Calculated properties

Hf3Re3N (space group Fd-3m) / r2SCAN meta-GGA / magnetic moment per atom 0.0 μB/atom
Ni4SiTe7 (space group P3m1) / r2SCAN meta-GGA / calculated density 6.88 g/cm3 / ΔE vs. competing phases 84 meV per atom / cohesion energy 3.42 eV atom⁻¹ / total DOS at the Fermi energy 0.52 per eV per atom
Sc4Rh3Sn (space group P4/mmm) / r2SCAN meta-GGA / E_f -0.9 eV atom⁻¹
(NO2)8(PClF5)(PF6)7 (space group Amm2) / HSE06+D3 / average volume per atom 13 A^3/atom
CaAl3C2N (space group P63/mmc) / r2SCAN meta-GGA / shear modulus 118 GPa / Young's modulus 281 GPa
CdZnSeS (space group P3m1) / r2SCAN meta-GGA / E_f -0.8 eV atom⁻¹
ScMoO4 (space group Pbcn) / r2SCAN+U / shear modulus 85 GPa / Young's modulus 221 GPa
ordered GaTe0.5Se0.5 (space group R3m) / r2SCAN+rVV10 / bulk modulus 29 GPa
Ni3CoTe8 (space group R-3m), (10-11) surface, no spin / r2SCAN meta-GGA / work function 4.7 eV
Y2Ni2In (space group Cmmm) / DFT (PBEsol) / E_f -0.5 eV atom⁻¹
Sc3Mn3Al7Si5 (space group P63/mmc), neutral Mn vacancy defect (v_{Mn}), Mn-rich limit / r2SCAN meta-GGA / ΔE_f 2.4 eV
Ba3In2As4 (space group Pnnm) / HSEsol / E_f -1.0 eV atom⁻¹